Task: estimate the DFT (r2SCAN) result for the Ca3RhIn3Ge2 (10-10) surface (P-62m) (19.0 Å thin film).
Answer: specific surface energy 0.96 J/m^2

Q: What does SevenNet-0 (machine-learned potential) give for the Sc5Ni4Zn (110) surface (P4/mmm) (4.5 Å thin film)?
A: The specific surface energy is 1.06 J/m^2.

Q: What does hybrid DFT (HSE06) give for the FePtCu2 (100) surface (I-4m2) (3.7 Å thin film) (remark: doubtful: it includes the strain energy of another functional's geometry)?
A: The specific surface energy is 1.62 J/m^2.

Task: estimate the PET-OMat-S (machine-learned potential) result for the Zn3SSeTe (100) surface (Imm2) (10.1 Å thin film).
Answer: specific surface energy 0.26 J/m^2

Task: estimate the optB88-vdW result for the BaAgI3 (001) surface (C2/m) (5.1 Å thin film) (remark: doubtful: it includes the strain energy of another functional's geometry).
Answer: specific surface energy 0.21 J/m^2

Task: estimate the SG4 result for the Rb2NiBr4Cl2 (101) surface (I4/mmm) (17.3 Å thin film) (remark: doubtful: it includes the strain energy of another functional's geometry).
Answer: specific surface energy 0.06 J/m^2

Q: What does PET-OMat-S (machine-learned potential) give for the (11-20) surface of HfAuAl (P-6m2) (8.8 Å film)?
A: The specific surface energy is 1.57 J/m^2.

Q: What does PET-OMat-S (machine-learned potential) give for the YScCu (110) surface (I4mm) (9.4 Å thin film)?
A: The specific surface energy is 0.88 J/m^2.

Q: What does r2SCAN+D3(BJ)-ATM give for the Zr3Zn4In2 (110) surface (C2/m) (7.9 Å thin film)?
A: The specific surface energy is 1.87 J/m^2.

Q: What does DFT (PBEsol) give for the (110) surface of Ti2VCN2 (I4/mmm) (8.3 Å film)?
A: The specific surface energy is 1.56 J/m^2.

Q: What does MACE-MPA-0 (machine-learned potential) give for the NaO4I (001) surface (C2/c) (8.8 Å thin film)?
A: The specific surface energy is 0.14 J/m^2.

Task: estimate the HISS result for the (110) surface of Nb2WCrC2 (P4mm) (6.7 Å film) (remark: doubtful: it includes the strain energy of another functional's geometry).
Answer: specific surface energy 2.43 J/m^2

Task: estimate the vdW-DF3-opt2 result for the NiB4 (11-20) surface (R-3m) (10.1 Å thin film) (remark: doubtful: it includes the strain energy of another functional's geometry).
Answer: specific surface energy 2.56 J/m^2

Q: What does hybrid DFT (HSE06) give for the (110) surface of NbNiAl2 (P4/mmm) (6.0 Å film) (remark: doubtful: it includes the strain energy of another functional's geometry)?
A: The specific surface energy is 2.02 J/m^2.

Q: What does DFT (r2SCAN) give for the Cu5Zn2Al (100) surface (I4/mmm) (7.4 Å thin film)?
A: The specific surface energy is 1.60 J/m^2.

Task: estimate the DFT (r2SCAN) result for the NaHgF3 (11-20) surface (R3c) (11.7 Å thin film).
Answer: specific surface energy 0.36 J/m^2

Q: What does hybrid DFT (HSE06) give for the InAlS2 (100) surface (C2) (10.0 Å thin film) (remark: doubtful: it includes the strain energy of another functional's geometry)?
A: The specific surface energy is 0.03 J/m^2.

Q: What does MACE-MPA-0 (machine-learned potential) give for the Co2ZnSn4 (10-11) surface (R-3m) (7.2 Å thin film)?
A: The specific surface energy is 0.83 J/m^2.

Q: What does TM give for the In5PAs3Sb (100) surface (Imm2) (8.7 Å thin film) (remark: doubtful: it includes the strain energy of another functional's geometry)?
A: The specific surface energy is 0.54 J/m^2.

Q: What does hybrid DFT (HSE06) give for the Ta4CN3 (11-20) surface (P-6m2) (4.4 Å thin film) (remark: doubtful: it includes the strain energy of another functional's geometry)?
A: The specific surface energy is 3.46 J/m^2.

Q: What does DFT (r2SCAN) give for the HgGeSe (11-20) surface (P3m1) (5.9 Å thin film) (remark: doubtful: it includes the strain energy of another functional's geometry)?
A: The specific surface energy is 0.13 J/m^2.

Q: What does DFT (LDA) give for the InAlN2 (010) surface (Pna2_1) (10.0 Å thin film) (remark: doubtful: it includes the strain energy of another functional's geometry)?
A: The specific surface energy is 2.14 J/m^2.

Q: What does SevenNet-l3i5 (machine-learned potential) give for the (101) surface of WNi4 (I4/m) (6.0 Å film)?
A: The specific surface energy is 2.84 J/m^2.

Q: What does SevenNet-l3i5 (machine-learned potential) give for the ScPdSi (001) surface (Pnma) (14.9 Å thin film)?
A: The specific surface energy is 1.59 J/m^2.

Task: estimate the DFT (LDA) result for the fcc Co (111) surface (6.0 Å thin film) (remark: doubtful: it includes the strain energy of another functional's geometry).
Answer: specific surface energy 2.76 J/m^2
When Co (Fm-3m) is measured, the mean surface energy is 2.282 J/m² (high temperature, near melting point).

Task: estimate the PET-OMAD-S (machine-learned potential) result for the (11-20) surface of Na2Nb2Se3S (P3m1) (7.0 Å film).
Answer: specific surface energy 1.09 J/m^2

Q: What does DFT (r2SCAN) give for the AuAl (0001) surface (P6_3/mcm) (4.8 Å thin film)?
A: The specific surface energy is 0.99 J/m^2.

Q: What does DFT (r2SCAN) give for the InAlPSb (11-20) surface (R3m) (8.4 Å thin film)?
A: The specific surface energy is 0.35 J/m^2.

Task: estimate the hybrid DFT (HSE06) result for the Mg4Pt2GaGe (11-20) surface (P-6m2) (6.5 Å thin film) (remark: doubtful: it includes the strain energy of another functional's geometry).
Answer: specific surface energy 1.16 J/m^2

Q: What does rev-vdW-DF2 give for the Sc2S2Te (010) surface (Immm) (12.6 Å thin film) (remark: doubtful: it includes the strain energy of another functional's geometry)?
A: The specific surface energy is 0.54 J/m^2.

Q: What does EAM (force field) give for the (010) surface of AgCu5 (Cmmm) (10.9 Å film)?
A: The specific surface energy is 1.48 J/m^2.

Task: estimate the hybrid DFT (HSE06) result for the K2MgH4 (001) surface (I4/mmm) (6.7 Å thin film).
Answer: specific surface energy 0.12 J/m^2